TaAu$_4$ [C2/m], cadmium replacing gold (site 2 of 2), 1 in 24 / r2SCAN+SOC / electronic density of states near the Fermi level (within about 0.4 eV): 0.593 states/eV per atom
BaMg$_6$Sn$_2$ [P4/mmm], lithium replacing magnesium (14-fold site), 1 in 24 / MS1 / electronic density of states near the Fermi level (within about 0.4 eV): 0.329 states/eV per atom
Bi$_2$O$_2$BrI [P4mm], atomically thin sheet, 1 layer / rVV10 (remark: doubtful) / electron affinity χ: 5.22 eV
MnRhTe [F-43m] / DFT-PBEsol / minimum optical phonon frequency ω$_{min}$ at the Γ point (imaginary modes negative): 169.1 1/cm